Simulation summary

crystal & case & theory & remark & result \\
\hline
gaseous TiCl(OMe)3 & - & PBE0-D3(BJ) & - & dipole moment 3.94 D; HOMO energy -8.10 eV; computed HOMO-LUMO gap 6.88 eV; zero-point energy 332.5 kJ/mol; standard entropy at 298 K 481 J/(mol K); harmonic wavenumber of the strongest infrared band 1192 cm-1 \\
gaseous CH2ClCH2Cl & name: 1,2-dichloroethane & ωB97M-V without VV10//ωB97X-D3(BJ) & - & dipole moment 0.00 D; mean static electronic polarizability 8.40 Å³ \\
isolated neutral Cr–Lu atom pair & for the lowest state found, signed by the polarity of the lutetium end & scalar-relativistic r2SCAN & - & dipole moment (2.2 Å apart) 0.73 D; dipole moment (2.4 Å apart) 0.80 D \\
gaseous RhCl & name: rhodium monochloride & ωB97M-V without VV10//ωB97X-D3(BJ) & - & dipole moment 5.48 D \\
gaseous SiMe(OH)2 & name: dihydroxo(methyl)silicon & ωB97M-V without VV10//ωB97X-D3(BJ) & - & dipole moment 1.38 D \\
an isolated pair of neutral H and Ni atoms & lowest electronic state found, positive if the Ni end is positive & scalar-relativistic r2SCAN & - & dipole moment (1.2 Å apart) 1.84 D \\
gaseous Gd(C12H22NO2)3 (C12H22NO2 has SMILES CCC(C=C([O-])C(C)(C)C)=NCCOC) & from the crystal with space group P-1, 2 formula units per primitive cell, hypothetical packing copied from the Nd analogue & rev-vdW-DF2 & - & dipole moment 2.16 D; mean Gd-O bond length 2.445 Å; mean Gd-N bond length 2.519 Å \\
gaseous CH3N(CH3)SiH2NHSiH2NH2 & - & ωB97X-D3(BJ) & - & dipole moment 0.96 D \\
gaseous Ta(C9H20N3)(NMe2)4 (C9H20N3 has SMILES CCN=C([N-]C(C)(C)C)N(C)C) & from the crystal with space group P21/c, 4 formula units per primitive cell & rev-vdW-DF2 & - & dipole moment 1.76 D; lowest harmonic wavenumber 35 cm-1; mean Ta-N bond length 2.122 Å \\
gaseous SeMe(NiPr2) & - & PBE0-D3(BJ) & - & dipole moment 0.92 D; HOMO energy -6.11 eV; computed HOMO-LUMO gap 5.87 eV; zero-point energy 609.1 kJ/mol; standard entropy at 298 K 459 J/(mol K); harmonic wavenumber of the strongest infrared band 3136 cm-1 \\
gaseous In(OiPr) & name: isopropoxoindium & ωB97M-V without VV10//ωB97X-D3(BJ) & - & dipole moment 1.50 D \\
an isolated pair of neutral Ar and Se atoms & lowest electronic state found, positive if the Se end is positive & scalar-relativistic r2SCAN & - & dipole moment (1.1 Å apart) -2.78 D; dipole moment (1.2 Å apart) -2.93 D; dipole moment (1.3 Å apart) -3.06 D; dipole moment (1.4 Å apart) -3.16 D; dipole moment (1.5 Å apart) -3.22 D; dipole moment (1.6 Å apart) -3.24 D \\
gaseous SiF(OMe)2 & name: fluorodimethoxosilicon & ωB97M-V without VV10//ωB97X-D3(BJ) & - & dipole moment 2.39 D \\
gaseous [Sc(vinyl)3]2 & - & PBE0-D3(BJ) & - & dipole moment 0.63 D; HOMO energy -6.45 eV; computed HOMO-LUMO gap 4.71 eV; zero-point energy 648.6 kJ/mol; standard entropy at 298 K 611 J/(mol K); harmonic wavenumber of the strongest infrared band 544 cm-1 \\
gaseous PH2(OMe) & name: methoxyphosphine & ωB97M-V without VV10//ωB97X-D3(BJ) & - & dipole moment 1.79 D \\
isolated neutral Ag–Hg atom pair & for the lowest state found, signed by the polarity of the mercury end & scalar-relativistic r2SCAN & - & dipole moment (0.4 Å apart) 0.68 D; dipole moment (0.45 Å apart) -1.86 D; dipole moment (0.5 Å apart) -1.12 D; dipole moment (0.6 Å apart) 1.78 D; dipole moment (0.7 Å apart) 0.97 D; dipole moment (0.8 Å apart) 0.83 D \\
gaseous VCl3(NHMe) & name: trichloro(methylamido)vanadium & ωB97M-V without VV10//ωB97X-D3(BJ) & - & dipole moment 3.84 D \\
gaseous WCp & name: (cyclopentadienyl)tungsten & ωB97M-V without VV10//ωB97X-D3(BJ) & a ground state's spin is unsure; a structure keeps a stray imaginary mode & dipole moment 1.56 D \\
gaseous LaI3 & name: lanthanum triiodide & ωB97M-V without VV10//ωB97X-D3(BJ) & - & dipole moment 0.69 D \\
gaseous ZrCl3(NH2) & - & PBE0-D3(BJ) & - & dipole moment 2.80 D; HOMO energy -8.43 eV; computed HOMO-LUMO gap 6.22 eV; zero-point energy 72.8 kJ/mol; standard entropy at 298 K 400 J/(mol K); harmonic wavenumber of the strongest infrared band 472 cm-1 \\
gaseous SnCl2(CO) & - & PBE0-D3(BJ) & - & dipole moment 3.47 D; HOMO energy -7.79 eV; computed HOMO-LUMO gap 5.41 eV; zero-point energy 21.8 kJ/mol; standard entropy at 298 K 385 J/(mol K); harmonic wavenumber of the strongest infrared band 326 cm-1 \\
isolated neutral K–Ni atom pair & for the lowest state found, signed by the polarity of the nickel end & scalar-relativistic r2SCAN & - & dipole moment (0.5 Å apart) -3.63 D; dipole moment (0.6 Å apart) 3.32 D; dipole moment (0.7 Å apart) -0.15 D; dipole moment (0.8 Å apart) -0.97 D; dipole moment (0.9 Å apart) -1.32 D; dipole moment (1 Å apart) -1.87 D \\
gaseous YCp3(thf) & thf: tetrahydrofuran & PBE0-D3(BJ) & - & dipole moment 5.06 D; HOMO energy -5.26 eV; computed HOMO-LUMO gap 4.78 eV; zero-point energy 975.0 kJ/mol; standard entropy at 298 K 612 J/(mol K); harmonic wavenumber of the strongest infrared band 791 cm-1 \\
gaseous ReO2Me & name: methyldioxorhenium & ωB97M-V without VV10//ωB97X-D3(BJ) & - & dipole moment 3.92 D \\